Computed values

## am-In<sub>2</sub>O<sub>3</sub>, In atom (bonded to 5 O; 2.54 Å from the defect) at interstitial H (charge +1; as a hydroxyl; nearest metals In at 2.5 Å, In at 2.5 Å, In at 2.7 Å, In at 2.8 Å and In at 2.9 Å)
r2SCAN meta-GGA results
remark: such values missed their lab check, which had only other elements; a learned potential made the glass
nuclear quadrupole interaction constant C_Q(¹¹⁵In): -108 MHz
EFG tensor asymmetry: 0.42

## pair of neutral V and La atoms in vacuum, lowest potential curve found, separated-atom asymptote set to zero
scalar-relativistic MP2 results
remark: not checked against measurements
potential energy of interaction with the atoms 0.9 Å apart: 242.4 eV
potential energy of interaction with the atoms 1 Å apart: 149.4 eV
potential energy of interaction with the atoms 1.1 Å apart: 94.35 eV
potential energy of interaction with the atoms 1.2 Å apart: 60.35 eV
potential energy of interaction with the atoms 1.3 Å apart: 36.78 eV
potential energy of interaction with the atoms 2 Å apart: -2.071 eV